r2SCAN+rVV10+SOC gives the point defect Au_Cu (next to 2 Ag, 6 Cu and 4 Pd) in tetragonal Pd2AgCu5 (space group I4/mmm) (site fraction 1/20) a density of states within about 0.4 eV of the Fermi level of 0.324 states/eV per atom.